DFT results

Y3Os [Pnma], r2SCAN structure, axes c < a < b by r2SCAN meta-GGA → ballistic-limit conductance per cross-sectional area, current crossing the (001) plane 0.244 ×10¹⁵ S/m², ballistic-limit conductance per cross-sectional area, current crossing the (100) plane 0.217 ×10¹⁵ S/m², ballistic-limit conductance per cross-sectional area, current crossing the (010) plane 0.230 ×10¹⁵ S/m², ballistic-limit conductance per cross-sectional area, current crossing the (110) plane 0.224 ×10¹⁵ S/m², ballistic-limit conductance per cross-sectional area, current crossing the (101) plane 0.235 ×10¹⁵ S/m², ballistic-limit conductance per cross-sectional area, current crossing the (011) plane 0.237 ×10¹⁵ S/m²
Na [Im-3m, No. 229], r2SCAN structure by DFT (PBEsol) → ballistic-limit conductance per cross-sectional area, current crossing the (001) plane 0.525 ×10¹⁵ S/m², ballistic-limit conductance per cross-sectional area, current crossing the (110) plane 0.525 ×10¹⁵ S/m², ballistic-limit conductance per cross-sectional area, current crossing the (111) plane 0.526 ×10¹⁵ S/m²
Li7Ge2 [Cmmm], r2SCAN structure, axes c < a < b by r2SCAN with spin–orbit coupling → ballistic-limit conductance per cross-sectional area, current crossing the (111) plane 0.204 ×10¹⁵ S/m²
ThCr2Si2-type BaRu2As2 [I4/mmm], r2SCAN structure by r2SCAN meta-GGA → ballistic-limit conductance per cross-sectional area, current crossing the (001) plane 0.206 ×10¹⁵ S/m², ballistic-limit conductance per cross-sectional area, current crossing the (100) plane 0.305 ×10¹⁵ S/m², ballistic-limit conductance per cross-sectional area, current crossing the (110) plane 0.295 ×10¹⁵ S/m², ballistic-limit conductance per cross-sectional area, current crossing the (101) plane 0.300 ×10¹⁵ S/m², ballistic-limit conductance per cross-sectional area, current crossing the (111) plane 0.291 ×10¹⁵ S/m²
Heusler ScCu2In [Fm-3m, No. 225], r2SCAN structure by DFT (PBEsol) → ballistic-limit conductance per cross-sectional area, current crossing the (001) plane 0.542 ×10¹⁵ S/m², ballistic-limit conductance per cross-sectional area, current crossing the (110) plane 0.552 ×10¹⁵ S/m², ballistic-limit conductance per cross-sectional area, current crossing the (111) plane 0.590 ×10¹⁵ S/m²
La3Sn7 [Cmmm], r2SCAN structure, axes a < c < b by r2SCAN with spin–orbit coupling → ballistic-limit conductance per cross-sectional area, current crossing the (111) plane 0.289 ×10¹⁵ S/m²
La2Pd2Pb [P4/mbm], r2SCAN structure by HSE06 hybrid DFT → ballistic-limit conductance per cross-sectional area, current crossing the (001) plane 0.369 ×10¹⁵ S/m², ballistic-limit conductance per cross-sectional area, current crossing the (100) plane 0.321 ×10¹⁵ S/m², ballistic-limit conductance per cross-sectional area, current crossing the (110) plane 0.324 ×10¹⁵ S/m², ballistic-limit conductance per cross-sectional area, current crossing the (101) plane 0.384 ×10¹⁵ S/m², ballistic-limit conductance per cross-sectional area, current crossing the (111) plane 0.386 ×10¹⁵ S/m²
Lu-Ru compound Lu3Ru [Pnma, No. 62], r2SCAN structure, axes c < a < b by r2SCAN with spin–orbit coupling → ballistic-limit conductance per cross-sectional area, current crossing the (001) plane 0.175 ×10¹⁵ S/m², ballistic-limit conductance per cross-sectional area, current crossing the (100) plane 0.149 ×10¹⁵ S/m², ballistic-limit conductance per cross-sectional area, current crossing the (010) plane 0.217 ×10¹⁵ S/m², ballistic-limit conductance per cross-sectional area, current crossing the (110) plane 0.176 ×10¹⁵ S/m², ballistic-limit conductance per cross-sectional area, current crossing the (101) plane 0.168 ×10¹⁵ S/m², ballistic-limit conductance per cross-sectional area, current crossing the (011) plane 0.186 ×10¹⁵ S/m²
calcium palladium phosphide (CaPd2P2) [I4/mmm, No. 139], r2SCAN structure by HSE06 hybrid DFT → ballistic-limit conductance per cross-sectional area, current crossing the (001) plane 0.648 ×10¹⁵ S/m², ballistic-limit conductance per cross-sectional area, current crossing the (100) plane 0.485 ×10¹⁵ S/m², ballistic-limit conductance per cross-sectional area, current crossing the (110) plane 0.497 ×10¹⁵ S/m², ballistic-limit conductance per cross-sectional area, current crossing the (101) plane 0.532 ×10¹⁵ S/m², ballistic-limit conductance per cross-sectional area, current crossing the (111) plane 0.512 ×10¹⁵ S/m²
skutterudite RhP3, r2SCAN structure by r2SCAN with spin–orbit coupling (remark: its Fermi surface is small, so slight doping could change this greatly) → ballistic-limit conductance per cross-sectional area, current crossing the (001) plane 0.0279 ×10¹⁵ S/m², ballistic-limit conductance per cross-sectional area, current crossing the (110) plane 0.0275 ×10¹⁵ S/m², ballistic-limit conductance per cross-sectional area, current crossing the (111) plane 0.0278 ×10¹⁵ S/m²
strontium platinum arsenide (SrPtAs) [P6_3/mmc, No. 194], r2SCAN structure by r2SCAN with spin–orbit coupling → ballistic-limit conductance per cross-sectional area, current crossing the (0001) plane 0.0918 ×10¹⁵ S/m², ballistic-limit conductance per cross-sectional area, current crossing the (10-10) plane 0.592 ×10¹⁵ S/m², ballistic-limit conductance per cross-sectional area, current crossing the (11-20) plane 0.607 ×10¹⁵ S/m², ballistic-limit conductance per cross-sectional area, current crossing the (10-11) plane 0.551 ×10¹⁵ S/m²
6H-CaAlSi [P63/mmc], r2SCAN structure by LAK → ballistic-limit conductance per cross-sectional area, current crossing the (0001) plane 0.151 ×10¹⁵ S/m², ballistic-limit conductance per cross-sectional area, current crossing the (10-10) plane 0.366 ×10¹⁵ S/m², ballistic-limit conductance per cross-sectional area, current crossing the (11-20) plane 0.364 ×10¹⁵ S/m², ballistic-limit conductance per cross-sectional area, current crossing the (10-11) plane 0.363 ×10¹⁵ S/m²
bismuth niobium sulfide (Bi2Nb3S6) [P6_3/mcm, No. 193], r2SCAN structure by DFT (PBEsol) → ballistic-limit conductance per cross-sectional area, current crossing the (0001) plane 0.130 ×10¹⁵ S/m², ballistic-limit conductance per cross-sectional area, current crossing the (10-10) plane 0.230 ×10¹⁵ S/m², ballistic-limit conductance per cross-sectional area, current crossing the (11-20) plane 0.232 ×10¹⁵ S/m², ballistic-limit conductance per cross-sectional area, current crossing the (10-11) plane 0.233 ×10¹⁵ S/m²
Li-Ir-In compound LiIrIn2 [Fm-3m, No. 225], r2SCAN structure by DFT (PBEsol) → ballistic-limit conductance per cross-sectional area, current crossing the (001) plane 0.783 ×10¹⁵ S/m², ballistic-limit conductance per cross-sectional area, current crossing the (110) plane 0.758 ×10¹⁵ S/m², ballistic-limit conductance per cross-sectional area, current crossing the (111) plane 0.770 ×10¹⁵ S/m²
zirconium antimonide (ZrSb) [P2_13, No. 198], r2SCAN structure by HSE06 hybrid DFT → ballistic-limit conductance per cross-sectional area, current crossing the (001) plane 0.399 ×10¹⁵ S/m², ballistic-limit conductance per cross-sectional area, current crossing the (110) plane 0.389 ×10¹⁵ S/m², ballistic-limit conductance per cross-sectional area, current crossing the (111) plane 0.403 ×10¹⁵ S/m²
MgNi2P [Pnma], r2SCAN structure, axes c < b < a by DFT (PBEsol) → ballistic-limit conductance per cross-sectional area, current crossing the (111) plane 0.327 ×10¹⁵ S/m²